{"compound": "Pca2₁ Hf0.5Zr0.5O2 with Zn on 6.25% and W on 6.25% of the cation sites", "system": "fully relaxed Hf14Zr14Zn2W2O64 supercell, one special quasi-random structure", "method": "r2SCAN+rVV10", "remark": "not checked against measurements", "lattice constant a [Å]": 5.243, "lattice constant b [Å]": 5.017, "lattice constant c [Å]": 5.052}
{"compound": "N2H4* → 2 NH2* on PF3-precovered Ru(0001) (2.9 PF3/nm²)", "system": "cell cross-section 1.02 nm^2", "method": "r2SCAN+rVV10//rev-vdW-DF2", "remark": "not checked against measurements", "reaction energy (each species adsorbed separately) [eV]": -1.62}
{"compound": "O vacancy with added 2 H near the interface of SiO2 on Si(001) (model 3)", "system": "d_int = 1.8 Å (in a-SiO2, from interface #1)", "method": "r2SCAN", "remark": "one site in one model; shallow levels aren't counted; its depth differs with its charge", "stable charge across the gap of Si [e]": 0.00}
{"compound": "CO on the fluorinated anatase TiO2(001) surface (terminal F, 4.7 per nm²)", "system": "0.78 intact molecules per nm²", "method": "r2SCAN+rVV10", "remark": "the real surface's reconstruction is left out", "net Bader charge on the adsorbate [e]": 0.05, "vacuum level shift on adsorption [eV]": -0.45}
{"compound": "sapphire (Al2O3)", "system": "substitutional C on the Al site neighboring substitutional Si on the Al site, charge -1, spin 1/2, about C1 symmetry, nucleus: Al with 6 O at 1.81 to 2.07 Å, 2.82 Å from the atom with the most spin", "method": "DD-PBE0 on HSE06 geometries", "quadrupole coupling eQVzz/h of ²⁷Al [MHz]": 2.74, "net spin on the atom (in its Voronoi cell) [electrons]": 0.006}
{"compound": "GaAs", "space_group": "No. 216", "system": "substitutional Se on the As site at the As-core 30° Shockley partial, Burgers vector 1/6⟨112⟩, line along ⟨110⟩, glide plane (111), core structure: glide set, with its core atoms paired along the line, one defect per 16.0 Å of line", "method": "r2SCAN", "distance from Se to its nearest atom (at the core, charge -1) [Å]": 2.43, "Löwdin charge of Se (at the core, charge -1) [e]": -0.11, "distance of its best site from the core's centre (charge -1) [Å]": 1.0, "excess Voronoi volume of its best site in the clean core (charge -1) [%]": 5.3}
{"compound": "polar orthorhombic (Pca21) ZrO2 with Mg on 6.25% of the cation sites and W on 6.25% of the cation sites", "system": "stress-free, one quasi-random Zr28Mg2W2O64 cell", "method": "LDA", "remark": "not checked against measurements", "mean optical permittivity": 5.55}
{"compound": "interstitial O in amorphous InGaZnO4", "system": "at a site where it rests at charge 0 as a peroxide ion, with O bonded to Ga at 1.86 Å, and O bonded to Zn at 2.01 Å, In at 2.15 Å", "method": "HSE06 (relaxed in HSE06)", "remark": "a learned potential made the glass; not checked against measurements, and a related check on crystals missed; the RPA puts such levels lower in energy; one site in one model; includes a lasting rearrangement of the glass", "transition level below conduction band (0/-2) [eV]": 1.16}
{"compound": "AlP (F-43m) with Sn on 1.56% of the Al sites (3.8×10²⁰ cm⁻³)", "system": "periodic array of neutral dopants, at the undoped r2SCAN lattice, no spin-orbit coupling", "method": "HSE06 on r2SCAN geometries", "remark": "not checked against measurements", "band velocity relative to the undoped band's (corrected for the array's band folding, at the Fermi surface)": 0.99, "spectral weight kept by the unfolded band (at the Fermi surface) [%]": 98, "share of the band on Sn (at the Fermi surface) [%]": 3.9, "share of the band on the replaced atom before doping (at the Fermi surface) [%]": 0.8}
{"compound": "HF-induced Si–C bond scission in Si(OH)3–CH3 (low-k OSG cluster model) in water", "system": "with 1 more explicit water and 1 M etchant, adduct-forming associative path", "method": "ωB97M-V/SMD//B3LYP-D4", "remark": "this method missed its lab check; the change with temperature is unreliable", "Gibbs energy barrier at 80 °C (largest rise from the reactants or any minimum reached first) [kJ/mol]": 171.7, "log10 of the Eyring rate per bond in s⁻¹ (80 °C, 1 mol/L of etchant)": -12.5}
{"compound": "amorphous indium zinc oxide with an atomic In:Zn ratio of 2:1", "system": "Zn atom (bonded to 4 O; 3.24 Å from the defect) at an O vacancy holding two H (charge 0; as two H on metals; the missing O was bonded to 2 In and 2 Zn; nearest metals Zn at 2.1 Å, In at 2.3 Å, In at 2.5 Å, In at 3.0 Å and Zn at 3.3 Å)", "method": "r2SCAN", "remark": "not checked against measurements; a learned potential made the glass; includes a lasting rearrangement of the glass; with the core hole its sign may differ", "initial-state Zn 1s binding-energy shift (relative to its element's mean in the defect-free film) [eV]": -0.01, "initial-state Zn 1s binding-energy shift (relative to the same atom without the defect) [eV]": 0.17}
{"compound": "gas-phase ligand exchange Ni(acac)2 + Al(CH3)2Cl → Ni(acac)Cl + Al(acac)(CH3)2", "system": "acac: acetylacetonate", "method": "PW6B95-D3(BJ)//ωB97X-D3(BJ)", "remark": "not checked against measurements; a ground state's spin is unsure", "transition-state enthalpy at 298 K (relative to the separated reactants, triplet path, step 2 of 2) [kJ/mol]": -93.1}